First-principles data

YFeGa [P4/nmm, #129], +1% biaxial strain in the (110) plane by DFT-PBEsol -> theoretical band gap 0.00 eV
Be₃Hg₂S₃Te₂ [I-4m2, #119] by DFT-r2SCAN -> formation energy -0.49 eV/atom